the Cl3 Cs1 K2 (010) surface in Immm (6.6 Å film) was studied in DFT (PBEsol), where its ionization potential equals 6.00 eV.

Within r2SCAN+SOC, the (10-10) surface of In5Bi in R32 (6.6 Å film) (remark: doubtful: the cells may differ in a second way, such as a distortion that only some of them made, so their differences needn't come from the stated change) is found to have a work function of 3.97 eV.

Au4 Fe1 in I4/mmm was studied in DFT (PBEsol), where its volume per atom equals 16.0 Å³/atom.

Co1 Fe5 Pt4 in Pmmm was studied in PBEsol+DMFT, where its largest long-lived d-shell local moment in the paramagnetic state equals 2.498 μB and its instantaneous d-shell moment (maximum over sites) equals 2.760 μB.

Within DFT (PBEsol), the (110) surface of Fe3Pd5 in P4/mmm (3.8 Å film) is found to have a magnetic moment of 1.42 μB per atom.

ordered W0.25Mo0.75P1.5As0.5 in Cm was studied in HSE06 hybrid DFT, where its calculated band-gap energy equals 0.00 eV.

Neutral H in an interstitial position in Cl6 Ge1 Tl1 V1 in P312 (27-atom cell, from the pure elements) was studied in DFT (PBEsol), where its formation energy E_f equals 0.89 eV.

Cr substituting for Pt (next to 6 Te) in VPt3Se6Te2 in P-3m1 (1 in 9) was studied in r2SCAN+rVV10, where its density of states N(E) averaged over approximately EF ± 0.4 eV equals 0.360 states/eV per atom, its spin polarization ratio near the Fermi energy equals 56.48 %, its net spin magnetisation per cell equals 6.664 μB and its largest on-site spin moment equals 3.048 μB.

Within DFT (PBEsol), the (11-20) surface of SrAl2H2 in P-3m1 (9.0 Å film) is found to have a surface energy of 1.16 J/m^2.

Within r2SCAN meta-GGA, substitutional Al on the Zn site in P2 Sr1 Zn2 in I4/mmm (1 in 10) is found to have a substitution energy E_sub of 0.34 eV.

Substitutional N on the C site (site 2 of 7) in C7 Ge1 Si6 Sn2 in Cm (1 in 14) was studied in PET-MAD-S 1.6 (machine-learned potential) (remark: doubtful: the cell isn't fully relaxed), where its substitution energy E_sub equals -0.83 eV.

Substitutional As on the Si site (next to 3 Mo, 5 Si and 2 W) in ordered W0.75Mo0.25Ge0.5Si1.5 in C2/m (1 in 18) was studied in OFR2, where its density of states N(E) averaged over approximately EF ± 0.4 eV equals 0.169 states/eV per atom.

Substitutional Rb on the Ba site (7-fold site) in orthorhombic Ba2SiO4 in Pnma (1 in 8) was studied in r2SCAN meta-GGA, where its cell length a equals 7.535 Å, its unit-cell edge length b equals 5.888 Å, its unit cell dimension c equals 10.32 Å, its mean distance between the dopant and its 7 nearest neighbours equals 2.857 Å and its relative variation of the volume per atom equals 2.255 %.

Ag2 Bi1 K2 Na2 Sb1 in Pm was studied in r2SCAN meta-GGA, where its mixing enthalpy with respect to Amm2 Na4Ag2SbBi and Amm2 K4Ag2SbBi equals 27.60 meV per atom.

Within r2SCAN meta-GGA, neutral O in an interstitial position in Al5 As1 In2 Sb6 in Imm2 (28-atom cell, from the pure elements) is found to have a formation energy E_f of -2.03 eV.

the ordered Hg0.5Zn0.5S (010) surface in Pna2_1 (4.0 Å film) was studied in HISS, where its E_vac − E_CBM equals 3.45 eV.

Within HSE06 hybrid DFT, the Ni1 Si3 Sr1 (100) surface in I4mm (8.3 Å film) is found to have a work function of 3.82 eV.

Within r2SCAN meta-GGA, C1 In1 Zr3 in Pm-3m is found to have a density of states N(E) averaged over approximately EF ± 0.4 eV of 0.502 states/eV per atom.

Ba1 Cl1 N3 in P2_1/m was studied in LAK, where its median of the energy distribution of optical transitions equals 8.661 eV.

The (11-20) surface of Zr2GaN in R3m (6.4 Å film) was studied in DFT-LDA (remark: doubtful: it includes the strain energy of another functional's geometry), where its surface energy equals 1.98 J/m^2.

Within DFT (PBEsol), Ag2 Au1 Sn1 in Cmcm is found to have an E_form of -0.02 eV/atom.

Ir substituting for Hf in HfSiO4 in I41/amd (1 in 8) was studied in r2SCAN+D3(BJ), where its net spin magnetisation per cell equals 1 μB and its largest on-site spin moment equals 0.540 μB.

Br1 Cs2 I3 Sn1 in Immm was studied in r2SCAN meta-GGA, where its volume per atom equals 50.1 Å³/atom.

Within DFT (PBEsol), Al substituting for Ni in NbNi2Zn3 in P4/mmm (1 in 8) is found to have a density of states N(E) averaged over approximately EF ± 0.4 eV of 0.557 states/eV per atom.

Within HSEsol, the Au1 Cu1 Si2 Y1 (100) surface in I-4m2 (12.1 Å film) is found to have a work function of 4.26 eV.

A neutral P vacancy (site 1 of 3) in Al7P3As4 in R3m (56-atom cell) was studied in HSE06 hybrid DFT, where its calculated ε(lowest unoccupied) − ε(highest occupied) equals 0.000 eV.

Within DFT (PBEsol), Mn2TiSe4 in Cm is found to have an E_form of -0.71 eV/atom.

Within vdW-DF, the Ta5 W1 (010) surface in Cmmm (13.8 Å film) (remark: doubtful: it includes the strain energy of another functional's geometry) is found to have a surface energy of 2.46 J/m^2.

Within r2SCAN meta-GGA, Ag3 As2 K3 in R-3m is found to have an E_form of -0.45 eV/atom.

Ge2 Nb1 Si1 Ti3 Zr2 in Amm2 was studied in MS-B86bl, where its density of states N(E) averaged over approximately EF ± 0.4 eV equals 0.469 states/eV per atom.

Within DFT (PBEsol), Yb2AgAuIn4 in Amm2 is found to have a polycrystalline shear wave velocity of 1.814 km/s and an elastic-constant Debye temperature TD of 212.6 K.

Lu3 O4 S3 Y1 in Amm2 was studied in HSE06 hybrid DFT, where its calculated band-gap energy equals 2.99 eV.